Ca2CdTe2S in Immm; SevenNet-0 (machine-learned potential); volume per atom 29.0 Å^3/atom
InAlS3 in R3m, +1.5% biaxial strain in the (0001) plane; r²SCAN+D3(BJ); volume per atom 22.1 Å^3/atom
Ti3InN in Pm-3m, +4.5% uniaxial strain along [001]; MACE-MPA-0 (machine-learned potential); volume per atom 15.2 Å^3/atom
ordered Cd0.75Zn0.25S in P-4m2; PET-MAD-S 1.6 (machine-learned potential); volume per atom 23.8 Å^3/atom